Ni-Zn-Al compound Ni₆ZnAl₅ [No. 65]
functional: r2SCAN meta-GGA
energy of formation: -0.60 eV per atom